[DFT-r2SCAN] Ta2Ge in I4/mcm, (101) surface, 4.0 Å film: ⟨dNN⟩ = 2.597 Å, separation of the film's two opposite outermost atomic planes = 2.850 Å, shortest interatomic distance = 2.535 Å
[DFT-HSE06] (010) Bi3S6Sc surface in P2_1/m, thickness t = 7.7 Å: ionization potential = 5.93 eV
[r2SCAN+SOC] Mg3Y3PdGa2 in P31m, neutral Y interstitial, 27-atom cell, from the pure elements (remark: doubtful: it includes the strain energy of another functional's geometry): formation energy E_f = 2.85 eV
[PET-OMAD-S (machine-learned potential)] Hf2ZnIn in P4/mmm: average volume per atom = 19.1 Å^3/atom
[SCAN+rVV10] AlBaFGe in P4/nmm, neutral copper interstitial defect, 32-atom supercell, elemental reference states (remark: doubtful: it includes the strain energy of another functional's geometry): formation energy E_f = 1.36 eV
[DFT-HSE06] Fe6CoPtNi4 in Cm: density of electronic states g(E) within roughly 0.4 eV on either side of the Fermi level = 0.384 states/eV per atom, near-EF spin polarization = -43.87 %, highest spin moment of any atom = 3.381 μB
[HSEsol] (100) Hf2N4NbZr surface in I-4m2, thickness t = 11.2 Å (remark: doubtful: it includes the strain energy of another functional's geometry): E_surf = 1.66 J m-2
[DFT-HSE06] AgPd5Y2 in I4/mmm: density of electronic states g(E) within roughly 0.4 eV on either side of the Fermi level = 0.138 states/eV per atom
[DFT-r2SCAN] IrSiTa in Pnma, antimony-for-silicon substitution, 1/8 substitution: lattice constant a = 6.446 Å, cell parameter along the b axis = 3.820 Å, cell length c = 7.350 Å, ⟨d⟩ from the doped site to its 9 NNs = 2.712 Å, relative change in volume per atom = 2.799 %
[PET-OMat-S (machine-learned potential)] AsCaNSr2 in Imma, sulfur-for-arsenic substitution, 1/6 substitution: substitution energy E_sub = -0.61 eV
[DFT-PBEsol] Ta4ReMo2Ir in Pmmm: bulk elastic modulus = 275 GPa
[r2SCAN+rVV10] Al2Ti in Cmmm, vanadium-for-aluminum substitution (site 1 of 3), 1/24 substitution: substitution energy E_sub = 0.64 eV
[DFT-r2SCAN] V2MoAu in P4/mmm, (110) surface, 6.6 Å film: ⟨dNN⟩ = 2.570 Å, separation of the film's two opposite outermost atomic planes = 4.385 Å, shortest interatomic distance = 2.503 Å
[DFT-r2SCAN] (11-20) C2CrTaV surface in R3m, thickness t = 7.4 Å (remark: doubtful): magnetization M = 0.32 μB/atom
[HISS] Au3In2Pt in C2/m: theoretical E_gap = 0.00 eV
[SevenNet-0 (machine-learned potential)] NbV2 in P6_3/mmc, manganese-for-vanadium substitution (6-fold site), 1/24 substitution: substitution energy E_sub = -0.64 eV
[DFT-HSE06] (110) Ga2HfZn2 surface in Cmcm, thickness t = 7.6 Å: theoretical E_gap = 0.00 eV
[DFT-HSE06] Ge7Sb in R3m (remark: doubtful: the cell and its end members may not have kept one structure): mixing energy relative to Sb and Ge in the R-3m structure = 55.12 meV per atom
[PET-OMat-S (machine-learned potential)] RhSbZn in F-43m: bulk elastic modulus = 110 GPa
[DFT (LDA)] PdPt2V in P4/mmm, neutral nitrogen interstitial defect, 32-atom supercell: density of electronic states g(E) within roughly 0.4 eV on either side of the Fermi level = 1.040 states/eV per atom, near-EF spin polarization = 53.25 %, total spin magnetic moment of the cell = 9.465 μB, highest spin moment of any atom = 1.302 μB
[SevenNet-l3i5 (machine-learned potential)] Mn2Ni9Pt in Cmmm: formation energy from the elements = -0.07 eV per atom
[DFT-r2SCAN] AgHgSI in P212121, (010) surface, 7.6 Å film: electron affinity χ = 3.89 eV
[DFT-HSE06] Cd3Ge4N8Zn in P1: average distance from Cd to its 4 nearest neighbors = 2.251 Å
[DFT-HSE06] La3RuTe in C2/m: density of electronic states g(E) within roughly 0.2 eV on either side of the Fermi level = 0.518 states/eV per atom